Within DFT-PBEsol, MgTiF6 (space group Fm-3m) (on the lattice of MgZrF6) is found to have a theoretical minimum direct band gap of 4.436 eV.
trigonal TiSi<sub>3</sub>C<sub>4</sub> (space group P3m1) (+1.6% uniaxial strain along [1-100]) was studied in M08-HX, where its theoretical minimum direct band gap equals 4.477 eV.
In the lab, GaP0.2As0.8 (alloy, F-43m) shows a band gap of 1.67 eV (polycrystal, 1e+17 carriers per cm³, 300 K, direct, electroreflectance). Ga5PAs4 (space group I-4m2) (+1.6% biaxial strain in the (001) plane, other dimensions held) was studied in DFT-HSE06, where its theoretical minimum direct band gap equals 1.220 eV, its strain energy equals 5.989 meV atom⁻¹ and its average in-plane stress (σ<sub>xx</sub> + σ<sub>yy</sub>)/2 (tensile > 0) equals 2.583 GPa.
Within DFT-HSE06, hexagonal LiBa<sub>2</sub>AgP<sub>2</sub> (space group P-6m2) is found to have a theoretical minimum direct band gap of 1.368 eV.
tetragonal Ag<sub>2</sub>BiGaS<sub>4</sub> (space group I-4) (on the lattice of Ag2BiGaSe4) was studied in DFT-HSE06, where its theoretical minimum direct band gap equals 2.619 eV.
Within DFT-HSE06, CsIrS2 (space group P6_3/mmc, #194) is found to have a theoretical minimum direct band gap of 2.388 eV.
MgSc2GeO6 (space group R3) (on the lattice of MgSc2SnO6) was studied in DFT-HSE06, where its theoretical minimum direct band gap equals 5.538 eV.
trigonal Tl<sub>2</sub>Ga<sub>2</sub>S<sub>3</sub>Te (space group P3m1) (at 0.5 GPa) was studied in HISS, where its theoretical minimum direct band gap equals 0.916 eV.
Within evGW0@r2SCAN, tetragonal MgIn<sub>2</sub>Se<sub>4</sub> (space group I-42m) is found to have a theoretical minimum direct band gap of 2.317 eV.
Within DFT-HSE06, SrSn2Se3 (space group P-3m1) is found to have a theoretical minimum direct band gap of 0.757 eV.
Within HISS, tetragonal LaOF (space group P4/nmm) (on the lattice of PrOF) is found to have a theoretical minimum direct band gap of 4.495 eV.
monoclinic Mg<sub>2</sub>ZnI<sub>6</sub> (space group C2/m) was studied in SCAN0, where its theoretical minimum direct band gap equals 4.543 eV.
Within DFT-HSE06, Na2AsPS4 (space group P1) (+2% uniaxial strain along [001], other dimensions held) is found to have a theoretical minimum direct band gap of 2.428 eV.
Within SCAN0, trigonal Cd<sub>5</sub>MgSe<sub>4</sub>Te<sub>2</sub> (space group P3m1) is found to have a theoretical minimum direct band gap of 1.867 eV.
Li2TiF6 (space group P-31m) was studied in optB86b-vdW, where its theoretical minimum direct band gap equals 4.630 eV.
Within DFT-HSE06, cubic ordered Sc<sub>0.75</sub>Al<sub>0.25</sub>N (space group Pm-3m) is found to have a theoretical minimum direct band gap of 1.451 eV.
Within AM05, RbNbSe3 (space group Cmc21) (+1% biaxial strain in the (001) plane) (remark: doubtful: the gap is so narrow that the bands may be crossed or inverted) is found to have a theoretical minimum direct band gap of 0.042 eV.
monoclinic InAlBP<sub>3</sub> (space group Cm) (+1.2% uniaxial strain along [010]) was studied in PBEsol+D3, where its theoretical minimum direct band gap equals 0.627 eV.
In experiments on unstrained Sc2S3 (Fddd), the band gap is 2.8 eV. rhombohedral Sc<sub>2</sub>S<sub>3</sub> (space group R-3c) (-0.8% biaxial strain in the (11-20) plane) was studied in DFT (LDA), where its theoretical minimum direct band gap equals 1.456 eV.
trigonal RbZnScBr<sub>6</sub> (space group P312) was studied in RS-DDH, where its theoretical minimum direct band gap equals 5.492 eV.
Within r2SCAN+SOC, trigonal CoSF (space group P3m1) is found to have a theoretical minimum direct band gap of 1.459 eV.
Within WC, tetragonal PbHg<sub>2</sub>ZnS<sub>4</sub> (space group I-42m) (on the lattice of CdHg2ZnS4) is found to have a theoretical minimum direct band gap of 1.593 eV.
MgCd4Te5 (space group I-4m2) was studied in N12-SX, where its theoretical minimum direct band gap equals 1.810 eV.
rhombohedral Co<sub>4</sub>P<sub>4</sub>SeS<sub>3</sub> (space group R3) (+1.2% biaxial strain in the (10-10) plane) was studied in GW (G0W0@r2SCAN), where its theoretical minimum direct band gap equals 1.975 eV.
monoclinic Ag<sub>2</sub>CdGeSeTe<sub>3</sub> (space group Cm) (-1% uniaxial strain along [100]) was studied in DFT-HSE06, where its theoretical minimum direct band gap equals 0.560 eV, its strain energy equals 0.429 meV atom⁻¹ and its stress along the uniaxial loading direction (positive for tension) equals -0.433 GPa.
orthorhombic MgZn<sub>2</sub>S<sub>3</sub> (space group Pmn2<sub>1</sub>) was studied in DFT-HSE06, where its theoretical minimum direct band gap equals 3.622 eV.
Within DFT-HSE06, rhombohedral CdSiCl<sub>6</sub> (space group R-3) is found to have a theoretical minimum direct band gap of 3.775 eV and a hole effective mass (harmonic mean over directions) of 1.629 m_e.
Measurements on Zn2SiO4 (willemite, R-3) at ambient pressure find a band gap of 5.4 eV. Zn<sub>2</sub>SiO<sub>4</sub>-II (at 9 GPa) was studied in DFT-HSE06, where its theoretical minimum direct band gap equals 5.036 eV.
monoclinic LaLuY<sub>2</sub>O<sub>6</sub> (space group Pm) (-0.5% uniaxial strain along [100]) was studied in DFT-HSE06, where its theoretical minimum direct band gap equals 5.521 eV.
Within WC, GaAl3P3Sb (space group Pmm2) is found to have a theoretical minimum direct band gap of 0.803 eV.
rhombohedral B<sub>4</sub>N<sub>2</sub>PAs (space group R3m) (-1.5% uniaxial strain along [0001], other dimensions held) was studied in DFT-r2SCAN, where its theoretical minimum direct band gap equals 0.948 eV.
Within HSE06+D3, rhombohedral LaHBrI (space group R3m) (at 1.5 GPa) is found to have a theoretical minimum direct band gap of 4.385 eV.